- amorphous Ge20Ag11Se47S22: r2SCAN+rVV10 (remark: a learned potential made the glass; this method failed its lab check; its conductivities tend to be low) Allen-Feldman thermal conductivity at 300 K 0.160 W/m·K, coefficient of thermal diffusivity at 300 K 0.111 mm²/s
- amorphous Si52Na20P16B12 oxide: r2SCAN+rVV10 (remark: a learned potential made the glass) high-frequency dielectric constant 2.19, relative permittivity ε$_{r}$ (static) 4.94
- (In$_{2}$O$_{3}$)$_{0.19}$(SnO$_{2}$)$_{0.333}$(ZnO)$_{0.238}$(ZrO$_{2}$)$_{0.238}$ glass: r2SCAN+rVV10 (remark: a learned potential made the glass; this method failed its lab check; its conductivities tend to be low) thermal conductivity (Allen-Feldman, 100 K) 0.459 W/m·K, thermal conductivity (Allen-Feldman, 150 K) 0.617 W/m·K, thermal conductivity (Allen-Feldman, 200 K) 0.728 W/m·K, thermal conductivity (Allen-Feldman, 250 K) 0.805 W/m·K, thermal conductivity (Allen-Feldman, 400 K) 0.923 W/m·K, thermal conductivity (Allen-Feldman, 500 K) 0.958 W/m·K
- As$_{25}$Se$_{70}$S$_{5}$ glass: r2SCAN+rVV10 (remark: a learned potential made the glass) ρ 4.233 g/cm^3, E 13.266 GPa, average atomic coordination 2.257, average bond distance 2.389 Å, formation energy per atom (E$_{form}$) 0.011 eV/atom